Calculations on the gas-phase silylation GaF3 + SiHCl3 → Ga(SiCl3)F2 + HF with r2SCAN-D4//ωB97X-D3(BJ) (remark: not checked against measurements) yield a singlet TS enthalpy relative to isolated reactants (T = 298 K) of 106.2 kJ/mol.
With PW6B95-D3(BJ)//ωB97X-D3(BJ), we obtain for the gas-phase silylation Hf(N(CH3)2)3Cp + SiH4 → Hf(N(CH3)2)2(SiH3)Cp + HN(CH3)2 (remark: not checked against measurements) a singlet TS enthalpy relative to isolated reactants (T = 298 K) of 109.5 kJ/mol.
Calculations on the gas-phase abstraction Si(CH3)3(N(CH3)2) + CF3 → Si(CH3)3(N(CH2)(CH3)) + CHF3 with PW6B95-D3(BJ)//ωB97X-D3(BJ) (remark: the same calculation in ωB97M-V missed its lab check on activation energies) yield a Δ‡H at 298 K (doublet PES, referenced to separated reactants) of -0.9 kJ/mol.
Calculations on the gas-phase reaction Mo(N(CH3)2)4 + cyclo[NHSiH2NHSiH2] → Mo(cyclo[NSiH2NHSiH2])(N(CH3)2)3 + HN(CH3)2 (second reactant: a molecular model of a silazane ring of two Si; surface modeled: silicon nitride) with PBE0-D3(BJ)//ωB97X-D3(BJ) (remark: not checked against measurements; a structure keeps a stray imaginary mode) yield a singlet TS enthalpy relative to isolated reactants (T = 298 K) of 39.6 kJ/mol.
Calculations on the gas-phase ligand-exchange reaction GeCl3CH2CH3 + Zn(C2H5)2 → GeCl2(CH2CH3)2 + Zn(C2H5)Cl with r2SCAN-D4//ωB97X-D3(BJ) (remark: not checked against measurements) yield a singlet TS enthalpy relative to isolated reactants (T = 298 K) of 58.0 kJ/mol.
Calculations on the gas-phase abstraction Ni(tmeda)Cl2 + Cl → Ni(CH3N(CH3)CH2CHN(CH3)CH3)Cl2 + HCl (tmeda: tetramethylethylenediamine) with r2SCAN-D4//ωB97X-D3(BJ) (remark: the same calculation in ωB97M-V missed its lab check on activation energies; spin-contaminated; part of the path wasn't followed, so the barrier may be higher) yield a Δ‡H at 298 K (doublet PES, referenced to separated reactants) of -76.3 kJ/mol.
With PBE0-D3(BJ)//ωB97X-D3(BJ), we obtain for the oxo-transfer reaction NiCl2 + N2O → NiOCl2 + N2 in the gas phase (remark: the same calculation in ωB97M-V missed its lab check on activation energies; a far lower saddle may exist) an activation enthalpy at 298 K (from separated reactants, quintet path) of 262.2 kJ/mol.
Calculations on the gas-phase ligand-exchange reaction WO2Cl2 + GeH4 → WH(O)2Cl + GeH3Cl with CCSD(T)//ωB97X-D3(BJ) (remark: not checked against measurements; its basis overbinds saddles with such heavy atoms, so the barrier is probably too low) yield a singlet TS enthalpy relative to isolated reactants (T = 298 K) of 117.3 kJ/mol.